Computed values

We ran PET-OMat-S (machine-learned potential) on NbMoCN (P3m1, trigonal) and found that its formation energy is -0.43 eV/atom.
When Ti2InAl (P4/mmm, tetragonal) is calculated with HSE06, the formation energy is -0.34 eV/atom.
When Zr2V2C3 (R3m, rhombohedral) is calculated with PET-OMAD-S (machine-learned potential), the formation energy is -0.57 eV/atom.
Measurements on Sb2Te3 (rhombohedral, R-3m) find a formation enthalpy of -56.5 kJ/mol (298 K). We ran MS0 on Sb2Te3 (Fdd2, orthorhombic) (remark: doubtful: it includes the strain energy of another functional's geometry) and found that its formation energy is -0.02 eV/atom.
When Ba2Mg6Si2Ge (Cm) is calculated with HSE06 (remark: doubtful: it includes the strain energy of another functional's geometry), the formation energy is -0.30 eV/atom.
When Mo2ZnN (P63/mmc) is calculated with PET-OMat-S (machine-learned potential), the formation energy is -0.10 eV/atom.
When Sc4P3S (Cmmm, orthorhombic) is calculated with BEEF-vdW, the formation energy is -1.66 eV/atom.
When Sc8SnPb3N2 (Amm2, orthorhombic) is calculated with PET-OMat-S (machine-learned potential), the formation energy is -0.94 eV/atom.
When Zr3GaC (Pm-3m, cubic) is calculated with MS-B86bl, the formation energy is -0.61 eV/atom.
When CdTe2O5 (C2/c, monoclinic) is calculated with WC (remark: doubtful: it includes the strain energy of another functional's geometry), the formation energy is -1.11 eV/atom.
We ran PET-MAD-S 1.6 (machine-learned potential) on Pt2PbGa2 (P63/mmc, hexagonal) and found that its formation energy is -0.52 eV/atom.
When Mg3CdZn2S6 (Cm, monoclinic) is calculated with PBEsol, the formation energy is -1.07 eV/atom.